Simulation summary

α-cristobalite SiO2(101) with 4.9 single silanols per nm², band of the Si-O stretch of OH bonded to Si (mixed with the bend of OH bonded to Si; motion of the slab's own bonds; 8 modes per cell) at the reacting site before the step O-H* + HfCl4 → O-HfCl3* + HCl, 1.6 nm² cell by r²SCAN+rVV10 (remark: such values missed their lab check in r2SCAN+rVV10) → intensity-weighted harmonic frequency ΣI_iω_i/ΣI_i 919 cm⁻¹, harmonic frequency with H replaced by D 872 cm⁻¹